Simulation summary

Crystal & Space group & System & Theory & Remark & Maximum zone-center phonon frequency (no LO-TO splitting) [1/cm] \\
\hline
RbMgLiTe2 & I-4m2 & - & PET-MAD-S 1.6 (machine-learned potential) & without LO-TO splitting & 314 \\
IrNi7Ge4 & P-3m1 & - & SevenNet-0 (machine-learned potential) & without LO-TO splitting & 257 \\
Ca2PdCuP2 & P-6m2 & - & PET-OMAD-S (machine-learned potential) & without LO-TO splitting & 360 \\
C22H12N2O2S & P-1 & at 3 GPa & PET-OMat-S+D3(BJ) (machine-learned potential) & without LO-TO splitting & 3204 \\
Ga2AlAs3 & I-4m2 & - & PET-OMat-S (machine-learned potential) & without LO-TO splitting & 364 \\
InAlO3 & Pm-3m & - & DFT-PBEsol & without LO-TO splitting & 813 \\
Zn8SeTe7 & Pmm2 & - & PET-OMat-S (machine-learned potential) & without LO-TO splitting & 195 \\
Ba2UCu2S5 & C2/m & - & PET-OMat-S+D3(BJ) (machine-learned potential) & without LO-TO splitting & 350 \\
Rh5PtAl6 & Cmmm & - & DFT-PBEsol & without LO-TO splitting & 399 \\
HfZr2CrN4 & C2 & - & MACE-MPA-0 (machine-learned potential) & without LO-TO splitting & 542 \\
LiHfIrSi & F-43m & - & MACE-MPA-0 (machine-learned potential) & without LO-TO splitting & 459 \\
NpPt & Cmcm & - & DFT-PBEsol & without LO-TO splitting & 132 \\
RbAlS2 & Ama2 & - & PET-OMat-S+D3(BJ) (machine-learned potential) & without LO-TO splitting & 528 \\
Ag10Au2AlIn3 & Pmmm & - & MACE-MPA-0 (machine-learned potential) & without LO-TO splitting & 169 \\
TaHf7 & I4/mmm & - & PET-MAD-S 1.6 (machine-learned potential) & without LO-TO splitting & 130 \\
NiRhAl2 & Fm-3m & - & DFT-HSE06 & without LO-TO splitting & 334 \\
ZrRhCuIn & F-43m & - & PET-OMat-S (machine-learned potential) & without LO-TO splitting & 180 \\
rock-salt TaC & - & - & PET-OMat-S (machine-learned potential) & without LO-TO splitting & 518 \\
MgSbTe2Br & C2/m & - & DFT-PBEsol & without LO-TO splitting & 252 \\
La2PdPtIn2N2 & P2_1/m & - & PET-OMat-S (machine-learned potential) & without LO-TO splitting & 465 \\
ordered Hf0.25Ti1.75BN & Cm & - & PET-OMat-S (machine-learned potential) & without LO-TO splitting & 759 \\
IrCu2Ni & I4/mmm & - & PET-OMat-S (machine-learned potential) & without LO-TO splitting & 244 \\
Ba2Lu2O5 & Ima2 & - & MACE-MPA-0 (machine-learned potential) & without LO-TO splitting & 636 \\
Y3CuAg2Ga3 & P-62m & - & PET-MAD-S 1.6 (machine-learned potential) & without LO-TO splitting & 204 \\